Calculated properties

Calculations on a N-on-O substitution paired with a C-on-Al substitution in α-alumina (charge -1, spin 1/2, about C1 symmetry, nucleus: Al with 5 O at 1.87 to 1.99 Å and 1 N at 2.01 Å, 2.87 Å from the atom with the most spin) with PBEsol on HSE06 geometries (remark: this charge is never the stable one; the sign means little, as η is near 1) yield an aluminum-27 nuclear quadrupole coupling eQV_zz/h of -3.09 MHz.

Calculations on H in an interstitial position in aluminum nitride (AlN) (charge 0, spin 1/2, about C3v symmetry, nucleus: Al with 4 N at 1.88 to 1.90 Å, 3.96 Å from the atom with the most spin, mean of 3 alike) with DFT-HSE06 (remark: this charge is never the stable one) yield an aluminum-27 nuclear quadrupole coupling eQV_zz/h of 1.76 MHz, an EFG asymmetry parameter η of 0.26, an integrated spin magnetization in the atom's Voronoi volume of 0.011 electrons, a PAW-sphere s spin population of the atom of 0.003 electrons, a p-orbital spin population in the atom's PAW sphere of 0.006 electrons and a d-orbital spin population in the atom's PAW sphere of 0.002 electrons.

Calculations on an O monovacancy paired with an Al-on-Sn substitution in cassiterite (tin dioxide) (charge +2, spin 1/2, about Cs symmetry, nucleus: Al with 5 O at 1.79 to 2.03 Å, part of the defect, 2.03 Å from the atom with the most spin) with r2SCAN on HSE06 geometries yield an aluminum-27 nuclear quadrupole coupling eQV_zz/h of 8.76 MHz and an integrated spin magnetization in the atom's Voronoi volume of -0.010 electrons.